According to DD-PBE0 on HSE06 geometries, a complex of niobium incorporated on the hafnium sublattice and fluorine incorporated on the oxygen sublattice (Nb_Hf–F_O) in monoclinic HfO2 [P2_1/c] (charge 0, spin 1, on the O site with 3 Hf at a mean 2.08 Å, about C1 symmetry, nucleus: Hf with 7 O at 2.04 to 2.26 Å, 3.33 Å from the atom with the most spin) has an integrated spin magnetization in the atom's Voronoi volume of 0.010 electrons.